Simulation summary

[DFT (r2SCAN)] AlCuMg14 (space group No. 187), neutral aluminum self-interstitial, 48-atom simulation cell (remark: doubtful: a reported test of magnetic order or of stability may not show what is said of it): maximum host-atom displacement = 2.824 Å